Simulation summary

TASK run on O vacancy close to the o-HfO2(100)/a-Al2O3 heterointerface, 5.9 Å inside o-HfO2 from interface #1, site with 3 Hf neighbours (remark: one site in one model; shallow levels aren't counted; the defect moves or rebonds away from this site) finished: equilibrium defect charge state for EF at the orthorhombic HfO2 VBM = 2 e, most stable charge state for EF at the conduction band minimum of orthorhombic HfO2 = -2 e
hybrid DFT (HSE06) run on O vacancy close to the o-HfO2(100)/a-SiO2 heterointerface, 0.7 Å inside o-HfO2 from interface #1, site with 2 Hf neighbours (remark: one site in one model; shallow levels aren't counted; a lower state of another sort isn't counted) finished: equilibrium defect charge state for EF at the orthorhombic HfO2 VBM = 2 e, most stable charge state for EF at the conduction band minimum of orthorhombic HfO2 = 0.00 e